Calculated properties

[DFT-PBE] CrV2Si3B3 (No. 63): bulk modulus = 228 GPa
[DFT-PBE] SmZn5 (F-43m) (remark: 4f moments left out): magnetization M = 0.00 μB/atom
[DFT-PBE] LiYFeH6 (F-43m): volumetric mass density = 3.58 g/cm³, signed distance to the hull of all other phases (positive above) = -114 meV per atom, atomisation energy per atom = 3.20 eV per atom
[r²SCAN+U] Fe2Na7O2Cl9 (No. 12): magnetization M = 0.00 μB/atom
[r²SCAN+U] CrMnY2O6 (No. 14): mean atomic volume = 11.1 Å^3/atom
[DFT (r2SCAN)] Ta2TiGe2 (No. 127), no spin: enthalpy of formation = -0.47 eV per atom
[DFT-PBE] Fe10Zn3Al3C2 (Pmm2): magnetization M = 0.77 μB/atom
[DFT (r2SCAN)] Mn5Co8Al3 (C2/m) (remark: the magnetic order is undecided): max. atomic moment = 3.23 μB, saturation magnetization = 0.00 T, Fermi-level spin polarization magnitude = 0.0 %, E(lowest non-FM order) − E(FM) = -2 meV per magnetic atom